DFT results

- wurtzite GaN in P63mc, Mn on Ga's site: hybrid DFT (HSE06) dNN(Mn–N) at q = +2 1.81 angstrom, displacement of Mn from the lattice site in charge state +2 0.02 angstrom, dNN(Mn–N) at q = +1 1.88 angstrom, displacement of Mn from the lattice site in charge state +1 0.03 angstrom, dNN(Mn–N) at q = 0 1.95 angstrom, displacement of Mn from the lattice site in charge state 0 0.02 angstrom
- ordered In0.125Al0.875N in Cm, Mn atom occupying an Al lattice site, ordered-alloy cell, site 4b, N coordination number 4, mean interatomic distance to these N atoms 1.90 Å: hybrid DFT (HSE06) dNN(Mn–N) at q = -1 2.07 angstrom, displacement of Mn from the lattice site in charge state -1 0.03 angstrom
- 2H-AlN, interstitial Mn: DFT (r2SCAN) (remark: this charge state isn't settled) dNN(Mn–N) at q = +2 2.07 angstrom, dNN(Mn–N) at q = 0 2.05 angstrom
- β-Si3N4 in P63/m, Mn atom occupying a Si lattice site: hybrid DFT (HSE06) dNN(Mn–N) at q = -2 1.97 angstrom, displacement of Mn from the lattice site in charge state -2 0.08 angstrom